We ran r2SCAN+rVV10 on FrCuThTe3 (space group Cmcm) and found that its minimum Cu–Te interatomic distance is 2.64 Å, its minimum Th–Te interatomic distance is 3.08 Å and its minimum Fr–Te interatomic distance is 3.84 Å.